DFT results

Bi diffusion along the coincident-site Rh(111)/SiO2(0001) heterointerface (O-terminated α-quartz SiO2), 13:4 coincidence cell, rotation angle 13.9°, SiO2 strained by -1.5% and -1.5% by RPBE (remark: the same calculation in r2SCAN missed its lab check; an idealized interface) => energy of the substitutional Bi above the most stable state of Bi there 0.20 eV, energy of the pair of substitutional Bi and a vacancy on Rh sites above the most stable state of Bi there 0.00 eV